DFT results

compound & case & method & remark & log10 of an upper bound on the rate constant in s⁻¹ at 300 °C, in 100 Pa of N$_2$ \\
\hline
gas-phase reaction Al(EtCp)Cl2 → Al(EtCp)Cl + Cl & - & a collision-limit estimate on r2SCAN-D4//PBE0-D3(BJ) with Lindemann falloff & not checked against measurements & -25.3 \\
gas-phase reaction cyclo[C(CH2CH3)(SiI3)CHCHCHCH] → EtCp + SiI3 & - & a collision-limit estimate on ωB97M-V//PBE0-D3(BJ) with Lindemann falloff & not checked against measurements & -4.0 \\
gas-phase reaction CH3CH2CCH → CH2CCH + CH3 & - & a collision-limit estimate on r2SCAN-D4//PBE0-D3(BJ) with Lindemann falloff & not checked against measurements & -7.7 \\
gas-phase reaction CF2CCHCCF → CFCCHCCF + F & - & a collision-limit estimate on ωB97M-V//PBE0-D3(BJ) with Lindemann falloff & not checked against measurements & -24.2 \\
the gas-phase reaction Al(C2H5)2(EtCp) → Al(C2H5)2(CH3) + cyclo[C(CH2)CHCHCHCH] & - & transition-state theory on ωB97M(2)//PBE0-D3(BJ) with Lindemann falloff & the same calculation in ωB97M-V missed its lab check on main-group rates; a bond opens before this saddle, over an unknown barrier & -5.4 \\
gas-phase reaction Ti(N(CH3)2)2Cl2 → Ti(N(CH3)2)2Cl + Cl & - & a collision-limit estimate on ωB97M-V//PBE0-D3(BJ) with Lindemann falloff & not checked against measurements & -21.7 \\
gas-phase reaction Ir(EtCp)(chd) → Ir(chd) + EtCp & chd: 1,3-cyclohexadiene & a collision-limit estimate on r2SCAN-D4//PBE0-D3(BJ) with Lindemann falloff & not checked against measurements & -23.4 \\
gas-phase reaction Ti(N(CH3)2)3Cp → Ti(N(CH3)2)3 + Cp & - & a collision-limit estimate on ωB97M(2)//PBE0-D3(BJ) with Lindemann falloff & not checked against measurements & -12.3 \\
gas-phase reaction AlHF2 → AlF2 + H & - & a collision-limit estimate on ωB97M(2)//PBE0-D3(BJ) with Lindemann falloff & not checked against measurements & -19.7 \\
gas-phase reaction Ir(EtCp)(cod) → Ir(cod) + EtCp & cod: 1,5-cyclooctadiene & a collision-limit estimate on CCSD(T)//PBE0-D3(BJ) with Lindemann falloff & not checked against measurements & -22.8 \\
the gas-phase reaction Ir(EtCp)(CO)2 → Ir(EtCp)(CO) + CO & - & a collision-limit estimate on PBE0-D3(BJ) with Lindemann falloff & not checked against measurements; a ground state's spin is unsure; the products need a change of spin & -8.2 \\
gas-phase reaction Ir(hfac)(CO)2 → Ir(hfac)(CO) + CO & hfac: hexafluoroacetylacetonate & a collision-limit estimate on ωB97M-V//PBE0-D3(BJ) with Lindemann falloff & not checked against measurements & -6.6 \\
gas-phase reaction [CH3][N]1[SiH]2[N]([CH3])[C]12[CH3] → [CH3][N]1[Si]2[N]([CH3])[C]12[CH3] + H & - & a collision-limit estimate on ωB97M(2)//PBE0-D3(BJ) with Lindemann falloff & not checked against measurements & -11.4 \\
gas-phase reaction Ru(PhEt)(chd) → Ru(PhEt) + chd & PhEt: ethylbenzene, chd: 1,3-cyclohexadiene & a collision-limit estimate on CCSD(T)//PBE0-D3(BJ) with Lindemann falloff & not checked against measurements; the products need a change of spin & -13.5 \\
gas-phase reaction Al(CH3O)(CH3)2 → Al(CH3O)(CH3) + CH3 & - & a collision-limit estimate on ωB97M-V//PBE0-D3(BJ) with Lindemann falloff & not checked against measurements & -14.6 \\
gas-phase reaction Al(CH3O)Cl2 → Al(HCHO)Cl2 + H & - & a collision-limit estimate on ωB97M-V//PBE0-D3(BJ) with Lindemann falloff & not checked against measurements & -18.8 \\
gas-phase reaction CoCp(CO)2 → CoCp(CO) + CO & - & a collision-limit estimate on ωB97M-V//PBE0-D3(BJ) with Lindemann falloff & not checked against measurements; unsure, as CCSD(T) disagrees; the products need a change of spin & 5.4 \\
gas-phase reaction cyclo[C(CH3)(SiCl3)CHCHCHCH] → cyclo[C(SiCl3)CHCHCHCH] + CH3 & - & a collision-limit estimate on PBE0-D3(BJ) with Lindemann falloff & not checked against measurements & -7.0 \\
the gas-phase reaction BH2N(C(CH3)(NCH3))(CH3) → CH3NC(CH3)NCH2 + BH3 & - & transition-state theory on r2SCAN-D4//PBE0-D3(BJ) with Lindemann falloff & the same calculation in ωB97M-V missed its lab check on main-group rates; the saddle lies below the separated products & -7.4 \\
gas-phase reaction Ta((CH3)3CN)(N(CH3)2)3 → Ta((CH3)3CN)(CH3NCH2)(N(CH3)2) + HN(CH3)2 & - & transition-state theory on ωB97M-V//PBE0-D3(BJ) with Lindemann falloff & this method missed its lab check on main-group rates; the saddle lies below the separated products & -4.6 \\
gas-phase reaction Al(CH3CH(CH2)CH3)2I → Al(CH3CH(CH2)CH3)(CH3CHCH2)I + CH3 & - & a collision-limit estimate on r2SCAN-D4//PBE0-D3(BJ) with Lindemann falloff & not checked against measurements & -6.5 \\
the gas-phase reaction CH3C(CH2)CH3 → CH3CCH2 + CH3 & - & a collision-limit estimate on ωB97M(2)//PBE0-D3(BJ) with Lindemann falloff & not checked against measurements & -19.1 \\
the gas-phase reaction TaH3Cp2 → TaHCp2 + H2 & - & a collision-limit estimate on ωB97M(2)//PBE0-D3(BJ) with Lindemann falloff & not checked against measurements; the products need a change of spin & 5.0 \\
the gas-phase reaction RhO2 → RhO + O & - & a collision-limit estimate on PBE0-D3(BJ) with Lindemann falloff & not checked against measurements & -25.0 \\